We ran GGA-PBE on ordered PbCdSe0.5Te1.5 (Pmmm, no. 47) and found that its calculated band gap is 0.00 eV.

We ran HSE06 hybrid DFT on ilmenite-type manganese metastannate (R-3, no. 148) (biaxially strained by -2.25% in the (0001) plane) and found that its calculated band gap is 2.52 eV.